{"compound": "hexagonal TiTaCu2", "space_group": "P-6m2", "method": "PBEsol", "volume per atom [Å^3/atom]": 14.5}
{"compound": "orthorhombic HfTiN", "space_group": "Pmn21", "method": "r²SCAN", "formation energy per atom [eV atom⁻¹]": -1.37}